First-principles data

Crystal  Symmetry  Case  Functional  Remark  Result
Mg₄TeSe₃  I4̄2m, tetragonal  -  r2SCAN+rVV10  -  magnetic moment 0.00 μ_B/atom
RbKPdTeO₅  P2₁/m, monoclinic  -  r²SCAN  -  bulk modulus B 77 GPa
Cd27Be6Ga2S35  P1  (101) surface  r²SCAN  -  specific surface energy 0.60 J m⁻²
Mn₇Ge₃O₂₀  Cm, monoclinic  -  r²SCAN  the magnetic order is undecided  magnetic moment 0.10 μ_B/atom
Tm₂GeO₅  Pnma, orthorhombic  -  r²SCAN  -  formation energy from the elements -3.25 eV per atom
Mg2Sn3Se8  P213  -  r2SCAN+rVV10  -  magnetic moment 0.00 μ_B/atom
Ba₃GeO  R3̄c, rhombohedral  -  r2SCAN+rVV10  -  weighted surface energy of the Wulff shape 0.62 J m⁻²; Wulff area ratio A_{hkl}/A_total for the dominant form 50 %; degree of flatness of the equilibrium particle shape 1.08; elongation of the equilibrium crystal habit 1; particle sphericity from the Wulff construction 0.93; formation energy of a 5 nm nanoparticle -1.408 eV per atom
manganese nickel nitride MnNi₃N  Pm3̄m, cubic  -  r²SCAN  -  largest atomic magnetic moment 4.13 Bohr magnetons; magnetization 1.19 T; spin polarization ratio at the Fermi energy (absolute value) 67 %; FM stabilisation energy against the most favourable competing order 57 meV per magnetic atom
RaO2  I4/mmm  -  r2SCAN+rVV10  -  magnetic moment 0.00 μ_B/atom
MnOs₂ intermetallic  Cmcm, orthorhombic  -  r²SCAN  -  formation energy from the elements -0.01 eV per atom
BaCu₂GeSe₄  P3₁21, trigonal  -  r²SCAN  -  magnetic moment 0.00 μ_B/atom
scandium nickel silicide Sc₆Ni₁₅Si₇  R3m, rhombohedral  -  r²SCAN  -  volume per atom 13.0 A^3/atom